First-principles data

* HfV2SnS8 (Pm), sheet, 1 layer: r2SCAN (remark: doubtful: it includes the strain energy of another functional's geometry) E_form -1.03 eV/atom
* tetragonal InSc₄Y₃N₈ (P-4m2), P dopant on a N site (site 2 of 4), on 1 of 16 sublattice sites: DD-r²SCANH calculated largest energy gap near the Fermi level 0.943 eV, calculated energy separation between the highest filled and lowest empty states 0.943 eV